orthorhombic AlGaInSb3 (No. 44) by DD-RSH-CAM with spin-orbit coupling => theoretical bandgap energy 0.81 eV
monoclinic Si2Te3 (No. 12) by HSE06 => theoretical bandgap energy 2.49 eV [experimental value: Si2Te3 (hexagonal, P-31c): band gap 1.89 eV]